Simulation summary

## ZrPbO$_{3}$ (#11)
r2SCAN results
shortest distance from Zr to its first shell of neighbours: 2.056 Å
longest distance from Zr to its first shell of neighbours: 2.363 Å

## Zr$_{2}$TiS$_{2}$Se$_{4}$ (#12)
rVV10 results
shortest distance from Zr to its first shell of neighbours: 2.571 Å
longest distance from Zr to its first shell of neighbours: 2.719 Å

## TiZrTe$_{4}$ (#12)
rVV10 results
shortest distance from Zr to its first shell of neighbours: 2.912 Å
longest distance from Zr to its first shell of neighbours: 2.912 Å

## ZrMo2O8 (C2/c)
r2SCAN results
shortest distance from Zr to its first shell of neighbours: 2.128 Å
longest distance from Zr to its first shell of neighbours: 2.311 Å